Calculated properties

When the gas-phase reaction SbCl2(NH2) → SbCl2 + NH2 is calculated with a collision-limit estimate on ωB97M(2)//PBE0-D3(BJ) (remark: not checked against measurements), the upper-limit estimate of log10(k∞ / s⁻¹) at T = 200 °C is -14.1, the upper-limit estimate of log10(k∞ / s⁻¹) at T = 300 °C is -8.6 and the upper-limit estimate of log10(k∞ / s⁻¹) at T = 400 °C is -4.8.

We ran a collision-limit estimate on r2SCAN-D4//PBE0-D3(BJ) on the gas-phase reaction Pt(PMe3)4 → Pt(PMe3)3 + PMe3 (remark: not checked against measurements) and found that its upper-limit estimate of log10(k∞ / s⁻¹) at T = 200 °C is 9.4, its upper-limit estimate of log10(k∞ / s⁻¹) at T = 300 °C is 11.4 and its upper-limit estimate of log10(k∞ / s⁻¹) at T = 400 °C is 12.8.

When the gas-phase reaction Li(EtCp) → Li + EtCp is calculated with a collision-limit estimate on CCSD(T)//PBE0-D3(BJ) (remark: not checked against measurements), the upper-limit estimate of log10(k∞ / s⁻¹) at T = 200 °C is -21.0, the upper-limit estimate of log10(k∞ / s⁻¹) at T = 300 °C is -14.3 and the upper-limit estimate of log10(k∞ / s⁻¹) at T = 400 °C is -9.6.

When the gas-phase reaction ReMe(CO)5 → Re(CO)5 + Me is calculated with a collision-limit estimate on r2SCAN-D4//PBE0-D3(BJ) (remark: not checked against measurements), the upper-limit estimate of log10(k∞ / s⁻¹) at T = 200 °C is -4.5, the upper-limit estimate of log10(k∞ / s⁻¹) at T = 300 °C is -0.5 and the upper-limit estimate of log10(k∞ / s⁻¹) at T = 400 °C is 2.3.

We ran a collision-limit estimate on ωB97M-V//PBE0-D3(BJ) on the gas-phase reaction SnCl3(OtBu) → SnCl3 + OtBu (remark: not checked against measurements) and found that its upper-limit estimate of log10(k∞ / s⁻¹) at T = 200 °C is -14.7, its upper-limit estimate of log10(k∞ / s⁻¹) at T = 300 °C is -8.7 and its upper-limit estimate of log10(k∞ / s⁻¹) at T = 400 °C is -4.5.

When the gas-phase reaction SeH(NHMe) → SeH + NHMe is calculated with a collision-limit estimate on CCSD(T)//PBE0-D3(BJ) (remark: not checked against measurements), the upper-limit estimate of log10(k∞ / s⁻¹) at T = 200 °C is -6.3, the upper-limit estimate of log10(k∞ / s⁻¹) at T = 300 °C is -2.1 and the upper-limit estimate of log10(k∞ / s⁻¹) at T = 400 °C is 0.8.

We ran a collision-limit estimate on PBE0-D3(BJ) on the gas-phase reaction [Sc(vinyl)3]2 → 2 Sc(vinyl)3 (remark: not checked against measurements) and found that its upper-limit estimate of log10(k∞ / s⁻¹) at T = 200 °C is 1.3, its upper-limit estimate of log10(k∞ / s⁻¹) at T = 300 °C is 4.6 and its upper-limit estimate of log10(k∞ / s⁻¹) at T = 400 °C is 6.9.

We ran a collision-limit estimate on PBE0-D3(BJ) on the gas-phase reaction Ge(dmp)2 → Ge(dmp) + dmp (dmp: 3-dimethylaminopropyl) (remark: not checked against measurements) and found that its upper-limit estimate of log10(k∞ / s⁻¹) at T = 200 °C is -7.7, its upper-limit estimate of log10(k∞ / s⁻¹) at T = 300 °C is -2.6 and its upper-limit estimate of log10(k∞ / s⁻¹) at T = 400 °C is 1.0.